formula  space group  theory  result
F6KPa  Fm-3m  PBEsol  magnetic moment 0.00 μB per atom
AsCaLi  P4/nmm  HSE06  theoretical least direct gap 1.77 eV